Simulation summary

Within DFT (r2SCAN), monoclinic CaEu2(BO3)2 (space group C2/m, No. 12) is found to have a mean Bader charge on calcium atoms of 1.58 e, a mean Bader charge on europium atoms of 1.61 e, a mean Bader charge on boron atoms of 2.39 e and a mean Bader charge on oxygen atoms of -1.60 e.
Within DFT (r2SCAN), tetragonal Ta3PdAu (space group I4mm, No. 107) is found to have a mean Bader charge on tantalum atoms of 0.55 e, a mean Bader charge on palladium atoms of -0.74 e and a mean Bader charge on gold atoms of -0.93 e.
orthorhombic MgHf2Pt3 (space group Imma, No. 74) was studied in DFT (r2SCAN), where its mean Bader charge on magnesium atoms equals 1.61 e, its mean Bader charge on hafnium atoms equals 1.89 e and its mean Bader charge on platinum atoms equals -1.80 e.
triclinic C10H10Cl6N2O2U (space group P-1, No. 2) was studied in r2SCAN+rVV10, where its mean Bader charge on nitrogen atoms equals -1.34 e, its mean Bader charge on hydrogen atoms equals 0.23 e, its mean Bader charge on uranium atoms equals 2.88 e, its mean Bader charge on carbon atoms equals 0.25 e, its mean Bader charge on oxygen atoms equals -0.93 e and its mean Bader charge on chlorine atoms equals -0.51 e.
Within DFT (r2SCAN), HfPt6Cu (space group P4/mmm) is found to have a mean Bader charge on hafnium atoms of 2.01 e, a mean Bader charge on platinum atoms of -0.41 e and a mean Bader charge on copper atoms of 0.45 e.
Within DFT (r2SCAN), monoclinic LaNi2Sb2 (space group C2/m, No. 12) is found to have a mean Bader charge on lanthanum atoms of 1.53 e, a mean Bader charge on nickel atoms of -0.35 e and a mean Bader charge on antimony atoms of -0.42 e.
Within DFT (r2SCAN), rhombohedral Pd3Ge4 (space group R-3m, No. 166) is found to have a mean Bader charge on palladium atoms of -0.45 e and a mean Bader charge on germanium atoms of 0.34 e.
monoclinic BaAs2S4 (space group P2_1/c, No. 14) was studied in r2SCAN+rVV10, where its mean Bader charge on barium atoms equals 1.51 e, its mean Bader charge on arsenic atoms equals 0.89 e and its mean Bader charge on sulfur atoms equals -0.83 e.
tetragonal Rb2NaCmF6 (space group I4/m, No. 87) was studied in DFT (r2SCAN), where its mean Bader charge on rubidium atoms equals 0.90 e, its mean Bader charge on sodium atoms equals 0.90 e, its mean net Bader charge per curium atom equals 2.25 e and its mean Bader charge on fluorine atoms equals -0.83 e.
Within r2SCAN+rVV10, Cs3TlBr4 (space group P2/c) is found to have a mean Bader charge on cesium atoms of 0.83 e, a mean Bader charge on thallium atoms of 0.68 e and a mean Bader charge on bromine atoms of -0.79 e.
tetragonal ScTaGe (space group I4/mmm, No. 139) was studied in DFT (r2SCAN), where its mean Bader charge on scandium atoms equals 1.51 e, its mean Bader charge on tantalum atoms equals 0.30 e and its mean Bader charge on germanium atoms equals -1.82 e.
Within DFT (r2SCAN), FeNiP (space group P4/nmm) is found to have a mean Bader charge on iron atoms of 0.65 e, a mean Bader charge on nickel atoms of 0.07 e and a mean Bader charge on phosphorus atoms of -0.73 e.
orthorhombic PdAu2Zn6 (space group Immm, No. 71) was studied in DFT (r2SCAN), where its mean Bader charge on palladium atoms equals -0.62 e, its mean Bader charge on gold atoms equals -0.83 e and its mean Bader charge on zinc atoms equals 0.38 e.
tetragonal Ba2Ag3AlGe4 (space group P-4m2, No. 115) was studied in DFT (r2SCAN), where its mean Bader charge on barium atoms equals 1.27 e, its mean Bader charge on silver atoms equals -0.38 e, its mean Bader charge on aluminum atoms equals 1.27 e and its mean Bader charge on germanium atoms equals -0.67 e.
tetragonal SrMgPd5P2 (space group P4/mmm, No. 123) was studied in DFT (r2SCAN), where its mean Bader charge on strontium atoms equals 1.40 e, its mean Bader charge on magnesium atoms equals 1.60 e, its mean Bader charge on palladium atoms equals -0.44 e and its mean Bader charge on phosphorus atoms equals -0.39 e.
Within r2SCAN+rVV10, monoclinic C12H4Cl8CrN2 (space group C2/c, No. 15) is found to have a mean Bader charge on chromium atoms of 1.79 e, a mean Bader charge on carbon atoms of 0.17 e, a mean Bader charge on nitrogen atoms of -1.06 e, a mean Bader charge on hydrogen atoms of 0.12 e and a mean Bader charge on chlorine atoms of -0.27 e.
Within r2SCAN+rVV10, monoclinic Cs4CuAgP2 (space group C2/m, No. 12) is found to have a mean Bader charge on cesium atoms of 0.69 e, a mean Bader charge on copper atoms of -0.07 e, a mean Bader charge on silver atoms of -0.21 e and a mean Bader charge on phosphorus atoms of -1.24 e.
Within r2SCAN+rVV10, triclinic C18H14Cl4N2O6 (space group P-1, No. 2) is found to have a mean Bader charge on carbon atoms of 0.35 e, a mean Bader charge on hydrogen atoms of 0.34 e, a mean Bader charge on oxygen atoms of -1.26 e, a mean Bader charge on nitrogen atoms of -1.38 e and a mean Bader charge on chlorine atoms of -0.19 e.
Within DFT (r2SCAN), monoclinic Sc2Pt2SbAs (space group Pm, No. 6) is found to have a mean Bader charge on scandium atoms of 1.66 e, a mean Bader charge on platinum atoms of -1.41 e, a mean Bader charge on antimony atoms of -0.05 e and a mean Bader charge on arsenic atoms of -0.44 e.
Within DFT (r2SCAN), HoRh (space group Pm-3m) is found to have a mean Bader charge on holmium atoms of 1.49 e and a mean Bader charge on rhodium atoms of -1.49 e.
Within DFT (r2SCAN), monoclinic CsCO2N6 (space group P2_1/c, No. 14) is found to have a mean Bader charge on cesium atoms of 0.92 e, a mean Bader charge on carbon atoms of 1.08 e, a mean Bader charge on oxygen atoms of -0.58 e and a mean Bader charge on nitrogen atoms of -0.14 e.
Within DFT (r2SCAN), tetragonal Ti2FeCoSb2 (space group P-4m2, No. 115) is found to have a mean Bader charge on titanium atoms of 1.32 e, a mean Bader charge on iron atoms of -0.63 e, a mean Bader charge on cobalt atoms of -0.91 e and a mean Bader charge on antimony atoms of -0.55 e.
monoclinic Ba2Zn2Ge (space group C2/m, No. 12) was studied in DFT (r2SCAN), where its mean Bader charge on barium atoms equals 1.17 e, its mean Bader charge on zinc atoms equals -0.55 e and its mean Bader charge on germanium atoms equals -1.24 e.
rhombohedral Y8Sn3Te4Se (space group R-3m, No. 166) was studied in r2SCAN+rVV10, where its mean Bader charge on yttrium atoms equals 1.69 e, its mean Bader charge on tin atoms equals -2.02 e, its mean Bader charge on tellurium atoms equals -1.47 e and its mean Bader charge on selenium atoms equals -1.56 e.
MgMnSn4 (space group I4/mcm) was studied in DFT (r2SCAN), where its mean Bader charge on magnesium atoms equals 1.54 e, its mean Bader charge on manganese atoms equals 0.12 e and its mean Bader charge on tin atoms equals -0.42 e.
Within DFT (r2SCAN), monoclinic YSb3O9 (space group P2_1/m, No. 11) is found to have a mean Bader charge on yttrium atoms of 2.31 e, a mean Bader charge on antimony atoms of 3.12 e and a mean Bader charge on oxygen atoms of -1.30 e.
tetragonal Cs2Rb5Au3O2 (space group I4/mmm, No. 139) was studied in DFT (r2SCAN), where its mean Bader charge on cesium atoms equals 0.76 e, its mean Bader charge on rubidium atoms equals 0.78 e, its mean Bader charge on gold atoms equals -0.82 e and its mean Bader charge on oxygen atoms equals -1.47 e.
Within DFT (r2SCAN), Ni5ZnSe (space group P4/mmm) is found to have a mean Bader charge on nickel atoms of 0.03 e, a mean Bader charge on zinc atoms of 0.33 e and a mean Bader charge on selenium atoms of -0.47 e.
monoclinic Ag2F3 (space group C2/c, No. 15) was studied in DFT (r2SCAN), where its mean Bader charge on silver atoms equals 1.02 e and its mean Bader charge on fluorine atoms equals -0.68 e.
tetragonal Sr2Pt4InSb3 (space group P-4m2, No. 115) was studied in DFT (r2SCAN), where its mean Bader charge on strontium atoms equals 1.45 e, its mean Bader charge on platinum atoms equals -1.10 e, its mean Bader charge on indium atoms equals 0.58 e and its mean Bader charge on antimony atoms equals 0.31 e.
Within DFT (r2SCAN), Cd3Sc2Ge3O12 garnet is found to have a mean Bader charge on cadmium atoms of 1.39 e, a mean Bader charge on scandium atoms of 2.16 e, a mean Bader charge on germanium atoms of 2.44 e and a mean Bader charge on oxygen atoms of -1.32 e.
Within DFT (r2SCAN), tetragonal Ta5Nb4W (space group P4/mmm, No. 123) is found to have a mean Bader charge on tantalum atoms of 0.07 e, a mean Bader charge on niobium atoms of 0.11 e and a mean Bader charge on tungsten atoms of -0.79 e.